r²SCAN+rVV10 predicts that the etch step (*O)2SiF2 + CF2(g) → (*O)SiF2-CF2-*O (CF2 inserting into the Si-O back bond; once the site has reacted with 1 HF) on hydroxylated α-cristobalite SiO2(101) with 4.9 single silanols per nm² (1.63 nm² cell) has a silicon-carbon distance in the transition-state geometry, for the bond that forms of 1.91 Å, an oxygen-carbon distance in the transition-state geometry, for the bond that forms of 1.69 Å, an interatomic Si-O distance in the activated complex (bond cleaved by the reaction) of 1.80 Å and a lower bound on the magnitude of the transition-state imaginary frequency of 184 cm⁻¹. HSE06 on r²SCAN geometries gives 4H-SiC (P63mc) with N on 2.78% of the Si sites (1.3×10²¹ cm⁻³) (periodic array of neutral dopants, site beside 4 C (quasi-cubic), at the undoped r2SCAN lattice, site symmetry m, no spin-orbit coupling) (remark: not checked against measurements; another form is close in energy, and other methods may prefer it) a dopant-induced CB edge shift (host-core reference) of -0.035 eV, a retained spectral weight at the conduction band minimum (CBM) of 61 %, a N character of the CBM of 8.1 % and an exchange splitting of the conduction band minimum (minority minus majority spin) of -0.253 eV. ωB97M-V//ωB97X-D3(BJ) predicts that gaseous FeCp (name: (cyclopentadienyl)iron) (remark: a ground state's spin is unsure) has a Fe 4s component of the MO emptied upon vertical ionization of 87 %, a portion of the vertically ionised orbital falling outside the shells occupied in the free atoms of 9 % and a r_rms of the orbital vacated on vertical ionisation of 1.8 Å. LAK on r²SCAN geometries predicts that a Zn atom (bonded to 4 O at 1.94 to 2.04 Å) (the highest in coupling of 3 such) in low-density non-crystalline InGaZnO4 (mass density 5.53 g/cm³) (defect-free, quenched sample 1) (remark: such values missed their lab check; a learned potential made the glass) has a C_Q (e²qQ/h) of ⁶⁷Zn of 22.9 MHz.